Calculated properties

crystal & symmetry & case & method & remark & result \\
\hline
the reactant complex of the gas-phase ligand exchange ZrHCl3 + BH3 → ZrH2Cl2 + BH2Cl & - & singlet & PW6B95-D3(BJ)//ωB97X-D3(BJ) & not checked against measurements & 298 K enthalpy referenced to the isolated reactants -221.5 kJ mol⁻¹ \\
single Ir atom adsorbed on Al(110) & - & - & transition-state theory on PBEsol & the same calculation in r2SCAN+rVV10 missed its lab check on barriers; the adatom is metastable, as it's lower once it enters or rearranges the surface; the prefactor is assumed, and may be tenfold off & exchange rate per path with a surface atom at 25 °C 420000 s⁻¹; exchange rate per path with a surface atom at 100 °C 1.5e+07 s⁻¹; exchange rate per path with a surface atom at 250 °C 9e+08 s⁻¹; exchange rate per path with a surface atom at 400 °C 9.4e+09 s⁻¹ \\
4H-SiC & P63mc & Mg on Si's site next to N on C's site, 4H polytype, charge +1, spin 1, on the hexagonal site of C and the quasi-cubic site of Si, about Cs symmetry, nucleus: Mg with 1 N at 2.04 Å and 3 C at 2.13 to 2.14 Å, part of the defect, 2.13 Å from the atom with the most spin & r2SCAN on HSE06 geometries & - & ²⁵Mg NQCC -7.32 MHz; N↑ − N↓ in the atom's Voronoi cell 0.091 electrons \\
aqueous [WOCl(OH)4]²⁻ & - & octahedral, doublet & ωB97M-V/SMD//B3LYP-D4 with no outer waters & - & IAO net charge q(W) 1.82 e; IAO charge on the Cl ligand -0.68 e; average IAO charge per hydroxide ligand -0.58 e; IAO partial charge on the oxo oxygen -0.81 e; max q_IAO(H) 0.382 e; W atomic spin density 0.95 \\
pristine (110) surface of rutile GeO2 & - & ordered monolayer of the amine C18H39N (R-NH2 → RNH2*, R = octadecyl), 4.2 molecules per nm², 3 per cell & BEEF-vdW on rev-vdW-DF2 geometries & not checked against measurements; sensitive to the slab's thickness; not every molecule is bonded to the surface & average reaction energy per adsorbate (uncoated surface and gas as reference, negative = favourable) -2.25 eV \\
clean InN(0001)-2×2 with In adatoms & - & reaction CH4(g) → CH3* + H* (dissociative adsorption; CH3 goes to the In rest atom and H to the In adatom) at an adatom and the nearest rest atom (bare In and bare In), 1.30 nm² cell & transition-state theory on HSE06-D3(BJ)//r2SCAN+rVV10 & r2SCAN+rVV10 missed its lab check on barriers; the path was followed in a higher electronic state & log10 of the reaction rate per free site in s⁻¹ from the gas at 1 Torr and 400 °C -7.0; log10 of the reaction rate per free site in s⁻¹ from the gas at 1 Torr and 550 °C -5.1; log10 of the reaction rate per free site in s⁻¹ from the gas at 1 Torr and 700 °C -3.7 \\
amorphous In-Ga-Zn-O (In:Ga:Zn = 4:1:1) & - & In atom (neighbours O at 2.04, 2.04, 2.07, 2.33 and 2.48 Å; nearest metal In at 3.25 Å; 2.59 Å from the defect) at an O vacancy (charge +2; the missing O was bonded to 4 In; nearest metals In at 2.0 Å, In at 2.6 Å, In at 2.6 Å, In at 2.7 Å and In at 3.6 Å) & LAK on r2SCAN geometries & such values missed their lab check, which had only other elements; a learned potential made the glass; includes a lasting rearrangement of the glass & C_Q (e²qQ/h) of ¹¹⁵In 317 MHz; electric-field-gradient (EFG) asymmetry η 0.61 \\
Fe on Si's site near the interface of pseudomorphic Si0.75Ge0.25 on Si(001) & - & 2.1 Å into the Si0.75Ge0.25 from interface 1, at a site bonded to 4 Si, Fermi level at the VBM of Si0.75Ge0.25, against bcc Fe and Si & HSE & one site in one model; a hybrid's energy for a metal is a doubtful reference; not checked against measurements & formation energy (q = +1) 2.66 eV; formation energy (q = 0) 2.54 eV; formation energy (q = -1) 2.74 eV; formation energy (q = -2) 3.62 eV \\
orthorhombic RhSi & Pnma & Br_i diffusion, at rest Br takes a site of Si and pushes that atom out, in the fastest direction, along [010], under 1 bar each of HBr and H2, as if the solution stayed dilute and no compound formed & r2SCAN+rVV10 + harmonic transition-state theory on rescaled r2SCAN geometries and vibrations & not checked against measurements; the lowest interstitial has a host atom off its site, which may take a high barrier to reach; the small cell strains the interstitial, raising its energy; the small cell strains the saddle, raising its energy; a lower path may have been missed & base-10 logarithm of the permeability in atoms per meter per second at 100 °C -94.6; base-10 logarithm of the permeability in atoms per meter per second at 400 °C -44.8; base-10 logarithm of the permeability in atoms per meter per second at 800 °C -21.7 \\
A-La2O3 & - & substitutional Sn on the La site (SnLa), charge -2, spin 1/2, about C1 symmetry, nucleus: O with 4 La at 2.34 to 2.58 Å, 3.46 Å from the atom with the most spin & HSE & this charge is never the stable one & isotropic hyperfine parameter a for ¹⁷O -11.2 MHz; ¹⁷O dipolar hyperfine coupling T (A∥ = a_iso + 2T) -4.38 MHz; ¹⁷O C_Q -1.10 MHz; EFG asymmetry (V_xx − V_yy)/V_zz 0.18; N↑ − N↓ in the atom's Voronoi cell 0.057 electrons; site-projected net spin of s character (PAW sphere) 0.001 electrons \\
bare Ru(0001) surface & - & band of the antisymmetric C-H stretch of CH3 bonded to N (the 3rd highest in wavenumber of 3 such; one mode per cell) at the reacting site after the step Ta(NMe2)5 → Ta(NMe2)4* + NMe2*, 1.0 nm² cell & GGA-PBEsol & such values missed their lab check in r2SCAN+rVV10; another conformer than in r2SCAN+rVV10; the product may have lower forms & harmonic frequency 2856 cm-1 \\
H3PO4-mediated Ga–P bond scission in the GaP model cluster Ga(OH)2(H2O)-PH2 in water & - & 2 further explicit waters, etchant at 1 mol/L, a path on which the metal first binds the new group & ωB97M-V/SMD//B3LYP-D4 & this method missed its lab check; includes the metal's uptake of water; the metal may hold too few waters & electronic energy of the entrance-channel complex relative to the separated-reactant asymptote -89.2 kJ mol⁻¹; electronic energy of transition state 1 (gallium–oxygen bond formation) referenced to the infinitely separated reactants -61.1 kJ mol⁻¹; electronic energy of INT1 (scissile bond intact, new group other than water bound to the metal) relative to the isolated reactants -108.3 kJ mol⁻¹; TS2 electronic energy (2 × H transfer, vs. free reactants) -30.0 kJ mol⁻¹; electronic energy, with respect to the isolated reactants, of the second intermediate with the bond unbroken and a new group other than H2O bound to the metal centre -83.5 kJ mol⁻¹; ΔE_el of the Ga–P bond-breaking transition state TS3 vs. separated reactants -85.6 kJ mol⁻¹ \\
amorphous gallium zinc oxide with an atomic Ga:Zn ratio of 5:1 & - & O atom (bonded to 2 Ga at 1.79 to 1.83 Å), defect-free, quenched sample 5 & r²SCAN & such values missed their lab check; a learned potential made the glass & ¹⁷O C_Q -4.91 MHz; electric-field-gradient (EFG) asymmetry η 0.88 \\
the reaction Co(acac)3* → Co(acac)2* + acac* on Co/Si-terminated CoSi(100) precovered with 2.6 CH3 per nm² & - & 1.56 nm² cell, acac: acetylacetonate & rev-vdW-DF2 & this method missed its lab check on clean surfaces' barriers; the surface itself rearranges; any barrier to entering the layer is left out; DFT didn't follow the whole path; an earlier saddle may be higher & transition-state energy relative to the gas-phase reactant -0.73 eV \\
amorphous In-Ga-Zn-O (In:Ga:Zn = 2:1:3) & - & Ga atom (bonded to 4 O; 3.15 Å from the defect) at interstitial H (charge -1; as H on metal; nearest metals Ga at 1.6 Å, In at 1.9 Å, Zn at 2.7 Å, Zn at 3.0 Å and Ga at 3.2 Å) & HSE06 on r2SCAN geometries & such values missed their lab check; a learned potential made the glass; usually not the lowest form at this charge & ⁷¹Ga NMR quadrupolar coupling parameter C_Q 18.4 MHz \\
Si DB backed by three Si atoms near the Si(001)/Al2O3 interface & - & 0.5 Å into the Si from interface 2, the lower (001) face of Si against Al2O3, total charge 0, reaction: Si-H + H2O → Si-OH + H2 & r2SCAN + transition-state theory with a kT/h prefactor & one path at one site in one model; not checked against measurements & zero-point-corrected log10 of the reverse reaction rate in s⁻¹ at 125 °C -14.2; zero-point-corrected log10 of the reverse reaction rate in s⁻¹ at 400 °C -2.9 \\
amorphous gallium zinc oxide with an atomic Ga:Zn ratio of 1:1 & - & O atom (bonded to 3 Ga; 2.80 Å from the defect) at an O vacancy holding one H (charge +1; as H on metal; the missing O was bonded to 1 Ga and 3 Zn; nearest metals Ga at 1.9 Å, Zn at 2.1 Å, Zn at 2.7 Å, Ga at 2.8 Å and Zn at 3.1 Å) & r²SCAN & such values missed their lab check; a learned potential made the glass & ¹⁷O C_Q 5.90 MHz; electric-field-gradient (EFG) asymmetry η 0.33 \\
alpha-As2Te3 & C2/m & Pd at an interstitial site (Pd_i) & r2SCAN+rVV10 & - & Bader charge on Pd for defect charge state q = +2 -0.16 e; Bader charge on Pd for defect charge state q = 0 -0.19 e \\
(-111) face of bare monoclinic ZrO2 & - & ordered monolayer of the carboxylic acid C13H10O2 (R-COOH → RCOO* + H*, R = biphenyl-4-yl, H* on a surface anion), 4.51 molecules per nm², 2 per cell & rev-vdW-DF2 & - & average number of bonds to the surface 1.5 per molecule; avg. bond length, adsorbate O to substrate Zr 2.23 angstrom \\
hydroxylated wurtzite ZnO(0001) (5.6 bridging OH/nm²) & - & surface Zn atom (bonded to 3 O, and to P of the adsorbate; 1.4 Å below the adsorbate-free surface's top heavy atom) beside intact adsorbed PH3, coverage 0.92 per nm² & HSE06 ΔSCF on r2SCAN+rVV10 geometries & its lab check passed, but had no case like this; the slab has an unscreened polarization field; the slab's own field lowers the top's lines by roughly 0.2 eV against the substrate's; a bond of the surface opens & Zn 2p3/2 chemical shift referenced to the substrate's own Zn 2p3/2 line 0.50 eV \\
amorphous In-Ga-Zn-O (In:Ga:Zn = 1:1:2) & - & O atom (bonded to 1 Ga and 2 Zn; to 2 Ga and 1 Zn without the defect; 3.49 Å from the defect) at interstitial H (charge +1; as a hydroxyl; nearest metals Ga at 2.5 Å, Zn at 2.6 Å, Ga at 2.7 Å, In at 2.7 Å and In at 2.8 Å) & HSE06 on r2SCAN geometries & such values missed their lab check; a learned potential made the glass; includes a lasting rearrangement of the glass & ¹⁷O C_Q 5.48 MHz \\
Pca2₁ HfO2 with Al on 9.38% and V on 9.38% of the cation sites & - & stress-free, one quasi-random Hf26Al3V3O64 cell, uniform polarization reversal through the tetragonal structure & r2SCAN+rVV10 & not checked against measurements; the tetragonal structure is distorted; the reversed state isn't stable & energy barrier to the tetragonal phase 14.0 meV per formula unit \\
slab of Si(110) whose top-layer atoms are each capped with one H & - & etch step (*Si)(*SiH)2SiH + F2(g) → (*Si)(*SiH)SiHF + *SiHF (F2 breaking the Si-Si chain bond), 1.25 nm² cell & HSE06-D3(BJ)//r2SCAN+rVV10 with a ωB97M-V cluster correction & not checked against measurements; the molecule's second half may instead land elsewhere or escape & relative energy of the product (separated reactants = 0) -7.03 eV \\
Mg+Zr co-substituted rocksalt Al0.75Sc0.25N (cation-site fractions: 2.08% Mg, 2.08% Zr) & - & stress-free, one quasi-random Al34Sc12ZrMgN48 cell & r²SCAN & the same calculation in r2SCAN+rVV10 missed its lab check & total energy relative to the wurtzite structure 194.6 meV per formula unit \\
gaseous AuBr & - & name: gold monobromide & binary-encounter-Bethe (BEB) theory on G0W0 levels//ωB97X-D3(BJ) & not checked against measurements & electron-impact ionisation rate coefficient for Maxwellian electrons at kT = 2 eV 4.4e-16 m³/s; electron-impact ionisation rate coefficient for Maxwellian electrons at kT = 3 eV 3.3e-15 m³/s; electron-impact ionisation rate coefficient for Maxwellian electrons at kT = 5 eV 2e-14 m³/s; electron-impact ionisation rate coefficient for Maxwellian electrons at kT = 10 eV 9e-14 m³/s \\
the reactant complex of the gas-phase ligand exchange Ti(N(CH3)2)2Cl2 + Zn(C2H5)2 → Ti(N(CH3)2)2(C2H5)Cl + Zn(C2H5)Cl & - & singlet & ωB97X-D3(BJ) & - & Ti-Cl internuclear distance for the bond broken in going from reactants to products 2.24 angstrom; Mayer bond order of the Ti–Cl bond broken in the reaction 1.02; Zn-C internuclear distance for the bond broken in going from reactants to products 1.98 angstrom; Mayer bond order of the Zn–C bond broken in the reaction 0.97; r(Ti–C) for the bond made in the reaction 3.69 angstrom; Mayer bond order of the Ti–C bond formed in the reaction 0.03 \\
a shorted capacitor of polar (Pca21) ZrO2 (001) between Mo(110) electrodes & - & 8 cation planes thick, bcc Mo strained to fit the film, abrupt single-domain model, polarization counted from cubic fluorite, with 1/2 O removed and 1/2 N added for each outermost cation at its top interface, polarized toward the top interface, at the interface that the polarization points away from & r2SCAN+rVV10 & not checked against measurements & interfacial O–Mo contact density (O in the film, Mo in the electrode) 18.8 per nm²; d_min(O_film–Mo_electrode) 2.07 angstrom; average O(film)–Mo(electrode) bond length 2.19 angstrom; interfacial Zr–Mo contact density (Zr in the film, Mo in the electrode) 27.5 per nm²; d_min(Zr_film–Mo_electrode) 2.92 angstrom; average Zr(film)–Mo(electrode) bond length 3.42 angstrom \\
monoclinic HfO2(001) after amination, with bridge-bonded NH2 at 3.8 nm⁻² and bridge-bonded OH at 3.8 nm⁻² & - & surface N atom (bonded to 2 H, and to W of the adsorbate; 3.4 Å above the adsorbate-free surface's top heavy atom) beside reacted WF6 (split into F5H2NW (with NH2 from the slab, on Hf and O) and F (on Hf)), coverage 0.95 per nm² & r2SCAN on r2SCAN+rVV10 geometries & the surface is metastable, as it has a lower form; other products may be lower & Bader charge on N in the ground state -1.19 e \\
Ruddlesden-Popper Sr5Ti4O13 in which La occupies 2 of the Sr sites and Al occupies 2 of the Ti sites in each 2-formula-unit cell & - & lowest arrangement found, stress-free, space group P-1, the ideal Ruddlesden-Popper cell's axes a ≤ b & GGA-PBEsol & the same calculation in PBEsol on the r2SCAN+rVV10 structure missed its lab check; its symmetry isn't settled & high-frequency dielectric constant along a 5.39; ε^∞_bb 5.39; cc component of the high-frequency dielectric tensor ε_∞ 5.20 \\
amorphous GeSe2 network & - & reaction Ge-Se + NH3 → Ge-NH2 + H-Se of one molecule with one Ge-Se bond, at one 2.4 Å bond picked for a low transition state, with the attacked Ge bonded to 4 Se, and the leaving Se to 2 Ge at an angle of 79° to the bond & r2SCAN on r2SCAN+rVV10 geometries & the same calculation in r2SCAN+rVV10 missed its lab check on reaction energies; a learned potential made the glass & reaction energy relative to the gas-phase molecule and the pristine glass (negative = exothermic) 0.39 eV \\
rhombohedral AlLaO3 & - & La monovacancy (VLa), net spin 1 μB at charge -2 and 0 μB at charge -3 & r²SCAN & depends on the cell's size; such values missed their lab check & relaxation energy in charge state -2, from the equilibrium geometry of charge state -3 0.34 eV; HR factor, q = -2, starting at the q = -3 geometry 4.8; 1D effective phonon energy ħΩ, charge -2, -2/-3 CCD 24 meV; relaxation energy in charge state -3, from the equilibrium geometry of charge state -2 0.35 eV; HR factor, q = -3, starting at the q = -2 geometry 4.9; 1D effective phonon energy ħΩ, charge -3, -2/-3 CCD 30 meV \\
transition state for diffusion of F into the Mo/Si-terminated tetragonal MoSi2(110) surface & - & the most weakly bound atom of an adsorbed layer of 9.3 F atoms/nm² (5 per cell), with the others left on the surface, between its most stable site on the surface and that 2.15 to 4.3 Å deep & rev-vdW-DF2 & the saddle leads to a state with another adatom moved & maximal host-lattice displacement u_max produced jointly by all F atoms in the cell 0.90 angstrom; substrate distortion energy E_dist per cell from all fluorine atoms combined 2.90 eV \\